Within PET-MAD-S 1.6 (machine-learned potential), CGa2S [No. 160] (remark: without LO-TO splitting) is found to have a highest-frequency Γ mode without LO–TO splitting of 646 cm⁻¹.
LaNbO8Si2 [No. 119] was studied in DFT-PBEsol (remark: without LO-TO splitting), where its highest-frequency Γ mode without LO–TO splitting equals 1035 cm⁻¹.
Within PET-OMAD-S (machine-learned potential), O4TiW [No. 119] (remark: without LO-TO splitting) is found to have a highest-frequency Γ mode without LO–TO splitting of 653 cm⁻¹.
FeHSe2 [No. 58] was studied in PET-OMat-S (machine-learned potential) (remark: without LO-TO splitting), where its highest-frequency Γ mode without LO–TO splitting equals 970 cm⁻¹.